DFT results

formula & symmetry & theory & result \\
\hline
La3Rh9B2As & P-3m1 & r2SCAN meta-GGA & mean imaginary part of the interband dielectric function from 800 to 2500 nm 21 \\
EuAlF6 & Fm-3m & r²SCAN shifted to the HSE06 gap & threshold energy for direct absorption of 10 per micrometer 11.84 eV; 589 nm absorption coefficient due to k-conserving transitions 0.00 per μm; maximum theoretical PV efficiency for a 0.5-micrometer-thick absorber (direct absorption only) 0.0 % \\
Sc3SbTe2 & C2/c & r²SCAN+rVV10 & intensity reflection coefficient at 450 nm 33 %; intensity reflection coefficient at 550 nm 29 %; intensity reflection coefficient at 633 nm 28 %; intensity reflection coefficient at 650 nm 28 % \\
KY3F10-type KYb3F10 & - & r2SCAN meta-GGA & energy separation between the spin-up and spin-down valence band maxima 0.96 eV; opposite-spin CBM relative to the overall CBM 5.22 eV \\
Zr4Zn2In5 & P2/m & r2SCAN meta-GGA & intensity reflection coefficient at 450 nm 50 %; intensity reflection coefficient at 550 nm 52 %; intensity reflection coefficient at 633 nm 53 %; intensity reflection coefficient at 650 nm 53 % \\
HfMnSb2 & P-3m1 & r2SCAN meta-GGA & density of states at the Fermi level 0.38 per eV per atom \\
Pd2Pt5Ag & Pbam & r2SCAN meta-GGA & CIELAB lightness L* 89; a* value 0.00; CIELAB yellow-blue coordinate b* 4; metric chroma C*_ab 4 \\
C3H14Cl5N & Cc & r²SCAN+rVV10 & conduction-band density-of-states effective mass 0.63 m_e; N_C (300 K) 1.2e+19 cm^-3; energy separation to the next conduction band 0.49 eV; m_h* 12 m_e; DOS effective mass m*_DOS (holes) 13 m_e; valence band effective density of states N_v at 300 K 1.2e+21 cm^-3 \\
Fe2RuGa & P4/mmm & r2SCAN meta-GGA & magnetic moment at the Fe site 2.97 Bohr magnetons; magnetic moment at the Ru site 0.84 Bohr magnetons; magnetic moment at the Ga site -0.10 Bohr magnetons \\
LaSc5Zn4 & P4/mmm & r2SCAN meta-GGA & unscreened Drude ħω_p 3.57 eV; lowest of the three principal unscreened plasma energies 2.07 eV; lowest plasmon energy 12.70 eV; −ε_1/ε_2 at 633 nm 0.15; total solar absorptance of an opaque surface 43 %; visible light transmittance of a 10 nm film 27 % \\
Zr5AgSn3 & P6_3/mcm & r2SCAN meta-GGA & plasma frequency 2.53 eV; root mean square (RMS) electron velocity on the Fermi surface 2.75 ×10⁵ m/s; bulk resistivity × electron mean free path 23.5 ×10⁻¹⁶ Ω m²; lowest Drude plasma frequency 1.52 eV; maximum plasma frequency 3.82 eV; resistivity–mean free path product along the best axis 11.2 ×10⁻¹⁶ Ω m² \\
KSbBr6 & P42/m & r²SCAN+rVV10 & E_form -0.86 eV/atom \\